First-principles data

formula & theory & remark & ΔE of dissociation at 0 K [eV] \\
\hline
the gas-phase dissociation SiI(OMe)2⁺ → Si(OMe)2 + I⁺ & ωB97M-V//ωB97X-D3(BJ) & not checked against measurements & 4.97 \\